Simulation summary

We ran DFT-LDA on Mg<sub>2</sub>CaN<sub>2</sub> (space group P-3m1, #164) and found that its volume is 12.6 Å³/atom.